Simulation summary

- Ti2GeN in P63/mmc: HSE03+SOC DOS within ~0.2 eV of EF 0.410 states/eV per atom
- BaSrPdZn in R3m, rhombohedral, constrained to the BaSrPdAl lattice: hybrid DFT (HSE06) DOS within ~0.2 eV of EF 0.511 states/eV per atom
- NbAu3 in P4/mmm, tetragonal: r2SCAN+rVV10 DOS within ~0.2 eV of EF 0.532 states/eV per atom, ⟨vF⟩ 6.398 10⁵ m/s
- Nb4CuAl in I422, tetragonal: DFT (r2SCAN) DOS within ~0.2 eV of EF 0.809 states/eV per atom
- Mg4AuCu in I422, tetragonal: hybrid DFT (HSE06) DOS within ~0.2 eV of EF 0.320 states/eV per atom
- Sn2ZrS3Te3 in P3m1: r2SCAN+rVV10 DOS within ~0.2 eV of EF 0.206 states/eV per atom, isotropic shear modulus μ (Hill approximation) 16.13 GPa, VRH Young's modulus 41.22 GPa, C11 91.49 GPa, C12 33.49 GPa, C13 11.99 GPa
- PtAg in R-3m, on the lattice of PtPd: PBEsol+SOC DOS within ~0.2 eV of EF 0.412 states/eV per atom
- LaPdIrGe2 in I-4m2, tetragonal, constrained to the LaCoIrGe2 lattice: WC DOS within ~0.2 eV of EF 0.738 states/eV per atom
- 4H-copper: LDA+SOC DOS within ~0.2 eV of EF 0.304 states/eV per atom, ⟨vF⟩ 10.33 10⁵ m/s
- ruthenium diselenide in P42/mnm, tetragonal: hybrid DFT (HSE06) DOS within ~0.2 eV of EF 0.347 states/eV per atom
- Al2B in P-3m1: optB86b-vdW DOS within ~0.2 eV of EF 0.274 states/eV per atom
- MnFe2Pt3 in P4/mmm, tetragonal: HSE03 (remark: not the ground state) DOS within ~0.2 eV of EF 0.351 states/eV per atom, DOS spin polarization near EF -41.27 %, max. atomic spin moment ms 4.374 μ_B